Simulation summary

formula, space group, system, method, result
TaPd2, Immm, "(100) surface, 5.7 Å film", HISS+SOC, average DOS within approximately ±0.2 eV of the Fermi level 0.738 states/eV per atom
Na2CdTiO4, "I-4, #82", "N_O defect, site fraction 1/16", r2SCAN+D3(BJ)-ATM, total spin moment per cell 1 μ_B; maximum spin magnetic moment on a single atom 0.687 μ_B